Calculated properties

formula & space group & case & method & remark & result & expt. \\
\hline
NiCl$_2$ surface with (10$\bar{1}$4) orientation & - & reaction Ni* + 2 Cl* + TMEDA(g) → Ni vacancy + NiCl2(TMEDA)(g) (TMEDA = tetramethylethylenediamine) at a top Ni atom (originally bonded to 5 Cl), periodic surface cell, 1.44 nm² in area & r2SCAN+rVV10 & not checked against measurements & overall reaction energy per atom removed 0.93 eV & - \\
dipolar dissociation (DD) channel e⁻ + CBr$_2$I$_2$ → Br⁻ + [CBrI$_2$]⁺ + e⁻ (gas phase) & - & - & PBE0-D3(BJ)//ωB97X-D3(BJ) & not checked against measurements & thermochemical threshold energy at 0 K 6.44 eV & - \\
Ru$_2$Al$_3$ & #139 & off-center N_Al, Al (2a) site & PBEsol + defect scattering theory & not checked against measurements; it's magnetic in only some functionals & residual resistivity in the dilute limit (averaged over directions) 64.3 μΩ cm per at.% & - \\
organosilicate glass (SiCOH) with one methyl group to each Si (modelled as Si22C22O33H66) & - & one CO molecule, at one cell's lowest site, centred 2.07 Å from the nearest atom of the undisturbed glass, closest contact O to H 2.52 Å, at rest & r2SCAN+rVV10 & the glass is a bond-switching model & Bader charge of the molecule -0.01 e; bond length in the molecule 1.137 Å; largest displacement of an atom of the glass 0.77 Å; strain energy of the glass 0.06 eV & - \\
D022 Al$_3$Ta & - & - & r2SCAN+rVV10//rev-vdW-DF2 & - & formation energy -0.37 eV per atom & formation enthalpy = -95.3 kJ/mol (298 K, Knudsen effusion mass spectrometry) \\
corundum (Al$_2$O$_3$) & - & substitutional P impurity at the O site (PO), charge 0, spin 1/2, about C2 symmetry, nucleus: O with 4 Al at 1.85 to 1.95 Å, 2.95 Å from the atom with the most spin, mean of 2 alike & DD-PBE0 on HSE06 geometries & - & isotropic ¹⁷O hyperfine coupling a -8.03 MHz; axial ¹⁷O hyperfine coupling b (A∥ = a + 2b) -2.31 MHz; quadrupole coupling eQVzz/h of ¹⁷O -2.48 MHz; net spin on the atom (in its Voronoi cell) 0.015 electrons & - \\
pair of neutral Cl and Cd atoms in vacuum & - & lowest electronic state found, head-on collision, vs. center-of-mass energy & scalar-relativistic ωB97M-V & not checked against measurements & distance of closest approach (at 1000 eV) 0.573 Å; distance of closest approach (at 3000 eV) 0.3886 Å & - \\
Si-I & - & complex of a Ga substitutional and an In substitutional (GaSi–InSi), charge -1, spin 1/2, about C3v symmetry, nucleus: Si with 3 Si at 2.33 to 2.34 Å and 1 In at 2.52 Å, 4.2 Å from the atom with the most spin, mean of 3 alike & r2SCAN on HSE06 geometries & the isotropic part lacks core polarization & isotropic ²⁹Si hyperfine coupling a -9.73 MHz; axial ²⁹Si hyperfine coupling b (A∥ = a + 2b) -3.34 MHz & - \\
Co & #194 & compressed along the [10$\bar{1}$0] axis, cell otherwise free to relax & PBEsol & - & true compressive stress (at 9% compressive strain) 23.3 GPa; true compressive stress (at 9.2% compressive strain) 22.9 GPa; true compressive stress (at 9.5% compressive strain) 22.2 GPa; true compressive stress (at 10% compressive strain) 14.5 GPa & - \\
4H-SiC(0001), with one H on each top Si atom, after adsorbing 1.0 O per nm² & - & periodic surface cell, 0.98 nm² in area & HSE06//r2SCAN+rVV10 & on the hexagonally stacked one of this polytype's two terraces; r2SCAN+rVV10 missed its lab check on level shifts & highest occupied level of the slab's upper half (relative to vacuum) -6.67 eV; lowest unoccupied level of the slab's upper half (relative to vacuum) -3.00 eV & - \\
Si-O bond-breaking step for hydridosilsesquioxane (cluster model SiH$_2$(OSiH$_3$)-OSiH$_3$) reacting with HF$_2$⁻ in water & - & microsolvated by 3 extra waters, 1 mol/L etchant, associative route & ωB97M-V/C-PCM//B3LYP-D4 & this method missed its lab check & Gibbs energy of the reactant complex relative to the separated reactants (25 °C) 39.2 kJ/mol; Gibbs energy of the first transition state relative to the separated reactants (Si-F forms, 25 °C) 47.5 kJ/mol; Gibbs energy of the intermediate relative to the separated reactants (adduct, 25 °C) 37.1 kJ/mol; Gibbs energy of the second transition state relative to the separated reactants (Si-O breaks and H transfer, 25 °C) 42.8 kJ/mol; Gibbs energy of the product complex relative to the separated reactants (25 °C) 11.7 kJ/mol & - \\
wurtzite AlN with Ca on 16.7% of the cation sites and Si on 16.7% of the cation sites & - & (0001) film at +2% biaxial strain, one quasi-random Al32Ca8Si8N48 cell & r2SCAN+rVV10 & - & effective coordination number of N 3.3; mean bond length of N 1.884 Å & - \\
gaseous SiI & - & - & PBE0-D3(BJ) & - & Si-I distance (centre to ligand) 2.445 Å; intrinsic atomic orbital charge on the central Si 0.08 e; Bader charge on the central Si 0.55 e & - \\
InGaZnO$_4$ quenched into the amorphous state at 270 K ps⁻¹ & - & Zn atom (bonded to 4 O; 3.79 Å from the defect) at an O vacancy holding two H (charge +2; as one H on metal and a hydroxyl; the missing O was bonded to 2 In and 2 Ga; nearest metals Ga at 1.8 Å, In at 2.0 Å, Ga at 2.4 Å, In at 2.6 Å and In at 3.7 Å) & r2SCAN & not checked against measurements; a learned potential made the glass; without the cell's charged background, about 0.2 eV higher per unit of positive charge; with the core hole its sign may differ & initial-state Zn 1s binding-energy shift (relative to its element's mean in the defect-free film) 0.23 eV; initial-state Zn 1s binding-energy shift (relative to the same atom without the defect) 0.07 eV & - \\
wurtzite GaN with Gd on 4.17% of the cation sites & - & stress-free, one quasi-random Ga46Gd2N48 cell, uniform polarization reversal through the layered hexagonal structure & r2SCAN & not checked against measurements & switching barrier 464.6 meV per formula unit; energy of the reversed state relative to the start, with the dopants left in place 0.0 meV per formula unit & - \\
alpha-quartz SiO2 & P3221 & Be on Si's site, net spin 0 μB at charge 0 and 1 μB at charge -1 & r2SCAN & the spin is unsure; a lower electronic state was found; one vibration describes it poorly; from an extrapolated curve; such barriers missed their lab check, and real ones can be far lower & classical capture barrier from the configuration-coordinate curves (electron capture at charge 0) 0.06 eV & - \\